* YFe$_{2}$Si$_{2}$ in I4/mmm, no. 139: DFT-r2SCAN surface energy for the energetically favored orientation and termination 1.39 J m⁻², work function Φ for the most stable facet and termination 2.60 eV
* Ti2Ni3Ir3 in Pmmm: DFT-r2SCAN surface energy for the energetically favored orientation and termination 2.53 J m⁻², work function Φ for the most stable facet and termination 4.91 eV
* AcMg$_{9}$Ag$_{2}$ in I4$_{1}$/amd, no. 141: DFT-r2SCAN surface energy for the energetically favored orientation and termination 0.87 J m⁻²
* MnAl3 in Cmcm: DFT-r2SCAN surface energy for the energetically favored orientation and termination 1.31 J m⁻², work function Φ for the most stable facet and termination 4.07 eV
* Y$_{2}$PtSn in P2$_{1}$/m, no. 11: DFT-r2SCAN surface energy for the energetically favored orientation and termination 0.90 J m⁻², work function Φ for the most stable facet and termination 3.16 eV
* YC in C2/m, no. 12: DFT-r2SCAN surface energy for the energetically favored orientation and termination 0.75 J m⁻², work function Φ for the most stable facet and termination 3.57 eV
* Zr$_{6}$RuBi$_{2}$ in P-62m, no. 189: DFT-r2SCAN surface energy for the energetically favored orientation and termination 0.96 J m⁻², work function Φ for the most stable facet and termination 3.94 eV
* MnNi$_{7}$ in Fm-3m, no. 225: r2SCAN+rVV10 surface energy for the energetically favored orientation and termination 2.37 J m⁻², work function Φ for the most stable facet and termination 4.92 eV
* Zr$_{5}$As$_{2}$Te$_{4}$ in C2/m, no. 12: DFT-r2SCAN surface energy for the energetically favored orientation and termination 0.40 J m⁻², work function Φ for the most stable facet and termination 3.96 eV
* TiTa$_{2}$Nb$_{2}$ in C2/m, no. 12: DFT-r2SCAN surface energy for the energetically favored orientation and termination 2.20 J m⁻²
* Ti$_{10}$O$_{13}$ in C2/m, no. 12: DFT-r2SCAN surface energy for the energetically favored orientation and termination 1.04 J m⁻², work function Φ for the most stable facet and termination 2.98 eV
* antiperovskite La3InN in Pm-3m: r2SCAN+rVV10 surface energy for the energetically favored orientation and termination 0.88 J m⁻², work function Φ for the most stable facet and termination 2.94 eV
* Ce$_{2}$NBr in R-3m, no. 166: DFT-r2SCAN surface energy for the energetically favored orientation and termination 0.34 J m⁻², work function Φ for the most stable facet and termination 4.67 eV
* Sc$_{5}$Rh$_{2}$Ga$_{5}$ in Immm, no. 71: DFT-r2SCAN surface energy for the energetically favored orientation and termination 1.37 J m⁻²
* Pt$_{4}$Si in Cmmm, no. 65: DFT-r2SCAN surface energy for the energetically favored orientation and termination 1.67 J m⁻², work function Φ for the most stable facet and termination 5.58 eV
* YZnSn$_{2}$ in P4/nmm, no. 129: DFT-r2SCAN surface energy for the energetically favored orientation and termination 0.77 J m⁻²